Simulation summary

Q: What does RPBE give for Al-site S at the symmetric tilt grain boundary with (112) boundary plane and [1-10] tilt axis in θ-CuAl2 (one solute atom per 0.83 nm²) (remark: not checked against measurements)?
A: The ΔE_seg for the lowest-energy segregation site, bulk CuAl2 substitutional reference (negative = attractive) is -0.42 eV.